First-principles data

With RPBE ΔSCF on r²SCAN+rVV10 geometries, we obtain for a Br atom (no bond to the surface; accepting 3 H bonds from N) of reacted HBr (split into Br (with no bond to the surface) and H (on N)) on (111) surface of TiN with a full NH overlayer where the next nitrogen layer would lie (coverage 1.08 per nm²) (remark: not checked against measurements; an idealized termination; other products may be lower) a Br 3d5/2 binding energy shift relative to Br bonded to H in gas-phase HBr (work function of the adsorbate-free surface added) of -7.39 eV.
Calculations on a Br atom (bonded to Sb; one of 3 alike) of gaseous antimony tribromide (SbBr3) (isolated molecule) with all-electron r²SCAN ΔSCF on r²SCAN+rVV10 geometries (remark: its lab check passed, but lacked some of these elements) yield a Br 3d5/2 XPS chemical shift referenced to the Br atom bonded to H in the free HBr molecule of -1.47 eV.